Calculated properties

formula; symmetry; system; functional; remark; ΔE_sub [eV]
NbWS₄; R3m; Fe at the Nb position (Fe_{Nb}), site fraction 1/4; PBE+D3(BJ); doubtful; 1.53